Calculated properties

HfZr2B6 (No. 191), tantalum-on-zirconium substitution, 1-in-12 replacement
functional: r²SCAN+D3(BJ)-ATM
substitution energy: 0.99 eV

MoSi2-type Au2Al (No. 139), iron-on-aluminum substitution, 1-in-9 replacement
functional: PET-OMat-S (machine-learned potential)
substitution energy: 1.07 eV

Ti2NiAs (No. 2), lead-on-arsenic substitution, 1-in-8 replacement
functional: HSE06
substitution energy: 3.25 eV

BaCaMg (I4mm), Cu substituting for Mg, 1 in 9
functional: BEEF-vdW
remark: doubtful: it includes the strain energy of another functional's geometry
substitution energy: 0.15 eV